Simulation summary

HfTiC$_2$(10$\bar{1}$0) surface (space group No. 166), 3.6 Å slab / DFT (LDA) (remark: doubtful: it includes the strain energy of another functional's geometry) / surface energy 3.43 J/m²
orthorhombic nickel germanide(1 0 0) surface (space group No. 62), 5.3 Å slab / revPBE / density of states within about 0.2 eV of the Fermi level 0.644 states/eV per atom